r2SCAN+rVV10 predicts that the etch step (*O)3SiH + HF(g) + NH3(g) → (*O)2SiHF + *OH + NH3(g) (HF breaking the Si-O back bond, with NH3 as the proton's relay) on α-cristobalite SiO2(101) with 4.9 Si-H per nm² (1.63 nm² surface cell) (remark: the saddle covers only a later part of the step; charges from the smooth valence density) has a Bader charge of the reacting Si atom at the transition state of 3.15 e, a Bader charge of the reacting O atom at the transition state of -1.53 e, a Bader charge of the reacting F atom at the transition state of -0.86 e and a Bader charge of the reacting N atom at the transition state of -1.27 e.